First-principles data

| Compound | Symmetry | Case | Theory | Remark | Result | measured |
|---|---|---|---|---|---|---|
| ordered Ta$_{1.5}$Nb$_{1.5}$C$_{2}$N | Pm | +3% axial strain in the [001] direction | PET-OMAD-S (machine-learned potential) | - | mean atomic volume 12 Å^3/atom | - |
| HfZrS4 | - | sheet, +3% biaxial strain in its plane | HSE06 | - | computed E$_{g}$ (direct) 2.328 eV | - |
| Ti$_{3}$GaO$_{6}$ | R3 | - | PBE | - | magnetic moment per atom 0.1 μB per atom | - |
| InPbTe$_{2}$ | P4/mmm | - | MACE-MPA-0 (machine-learned potential) | - | mean atomic volume 34 Å^3/atom | - |
| MgLi2 | Fd-3m | +1% biaxial strain in the (001) plane | r2SCAN | - | D(E) averaged from about 0.2 eV below to about 0.2 eV above E$_{F}$ 0.476 states/eV per atom; strain energy per atom 0.505 meV/atom; average in-plane stress (σ$_{xx}$ + σ$_{yy}$)/2 (tensile > 0) 0.402 GPa | - |
| YLaCl6 | P-6 | +3% biaxial strain in the (0001) plane, other dimensions held | r2SCAN | - | mean NN distance 2.881 angstrom; d$_{min}$(Cl–first shell) 2.840 angstrom; longest Cl–neighbour distance in the first coordination sphere 3.559 angstrom | - |
| CrBr3 | R-3 | -1.5% biaxial strain in the (0001) plane | vdW-DF-C09 | doubtful | conduction-band effective mass 1.65 m_e | - |
| ordered Mg$_{0.5}$Cd$_{0.5}$Te | P4/mmm | - | LDA | - | mean atomic volume 26 Å^3/atom | - |
| Cs$_{2}$AuInBr$_{6}$ | Fm$\bar{3}$m | using the Cs$_{2}$AgInBr$_{6}$ cell parameters | PBE | doubtful | mean NN distance 3.014 angstrom; ⟨d$_{NN}$⟩ (Au site, 6-fold coordination) 2.838 angstrom | - |
| 2H-AlN | - | (11$\bar{2}$0) biaxial strain, ε = +2.4% | PBEsol | - | strain energy per atom 14.82 meV/atom; average in-plane stress (σ$_{xx}$ + σ$_{yy}$)/2 (tensile > 0) 9.477 GPa | - |
| Al | Fm$\bar{3}$m | under 8 GPa pressure | PBEsol | - | unit-cell parameter a 3.907 angstrom; density 3.006 g/cm^3; mean NN distance 2.762 angstrom; d$_{min}$(Al–first shell) 2.762 angstrom; longest Al–neighbour distance in the first coordination sphere 2.762 angstrom; volume strain ε$_{V}$ -7.743 % | Al (Fm-3m) at ambient pressure: a = 4.04 Å, density = 2.7 g/cm³ (cast) |
| In2AlPSb2 | Cm | +0.8% biaxial strain in the (001) plane | optB88-vdW | - | strain energy per atom 0.945 meV/atom; average in-plane stress (σ$_{xx}$ + σ$_{yy}$)/2 (tensile > 0) 0.610 GPa | - |
| PbAl$_{2}$ZrO$_{6}$ | I$\bar{4}$2m | - | r2SCAN | - | conduction-band effective mass 0.97 m_e | - |
| 413 MAX phase Ti$_{4}$AlN$_{3}$ | - | -2.4% axial strain in the [11$\bar{2}$0] direction | PBE | - | lattice constant c 23.61 angstrom; density 4.808 g/cm^3; mean NN distance 2.173 angstrom; d$_{min}$(Al–first shell) 2.833 angstrom; longest Al–neighbour distance in the first coordination sphere 2.989 angstrom; mean lateral strain ε$_{lat}$ 0.562 % | unstrained Ti4AlN3 (413 MAX phase, P63/mmc): density = 4.7 g/cm³; unstrained Ti4AlN3 (hexagonal, P63/mmc): a = 2.99, c = 23.38 Å (298 K) |
| HfZr3Si4 | Pmm2 | - | PBEsol | - | D(E) averaged from about 0.2 eV below to about 0.2 eV above E$_{F}$ 0.419 states/eV per atom | - |
| AlGaCu3Ce | #10 | under biaxial strain of +2.4% in the (010) plane | PET-OMat-S (machine-learned potential) | - | strain energy per atom 8.810 meV/atom; average in-plane stress (σ$_{xx}$ + σ$_{yy}$)/2 (tensile > 0) 3.388 GPa | - |
| AuPd$_{2}$NiSi$_{4}$ | Pm | - | MACE-MPA-0 (machine-learned potential) | - | modulus of rigidity (Hill average) 47.96 GPa; VRH-averaged elastic modulus E 128.8 GPa | - |
| SrPbTi$_{2}$O$_{6}$ | P4/mmm | (001) biaxial strain, ε = -1% | HSE06 | - | computed electronic band gap 3.2 eV | Pb0.5Sr0.5TiO3 (alloy): optical gap = 3.55 eV (film) |
| MnFe2Ni3 | Pmma | +1.5% uniaxial strain along [001], other dimensions held | PBE | - | D(E) averaged from about 0.4 eV below to about 0.4 eV above E$_{F}$ 1.029 states/eV per atom; spin polarization near E$_{F}$ -14.05 %; highest spin magnetic moment among all atomic sites 2.684 μ_B; strain energy per atom 2.183 meV/atom; uniaxial tensile stress (negative in compression) 4.052 GPa | - |
| AsTe | Fm-3m | +2.4% uniaxial strain along [111] | PBE | - | unit-cell parameter a 5.933 angstrom; density 6.445 g/cm^3; mean NN distance 2.967 angstrom; d$_{min}$(As–first shell) 2.967 angstrom; longest As–neighbour distance in the first coordination sphere 2.967 angstrom; mean lateral strain ε$_{lat}$ -0.958 % | - |
| ZrGeCSi | P3m1 | - | PET-OMAD-S (machine-learned potential) | - | mean atomic volume 18 Å^3/atom | - |
| HfSiO$_{4}$ | P$\bar{3}$m1 | under 1 GPa pressure | HSE06@PBE | - | computed E$_{g}$ (direct) 5.430 eV | - |
| Li$_{5}$V$_{4}$O$_{8}$ | F$\bar{4}$3m | - | PW91 | not the ground state; doubtful: it includes the strain energy of another functional's geometry | enthalpy of formation -2.1 eV atom⁻¹ | - |
| MoAsF | R3m | +1.5% axial strain in the [1$\bar{1}$00] direction | HSE06 | - | computed E$_{g}$ (direct) 2.151 eV | - |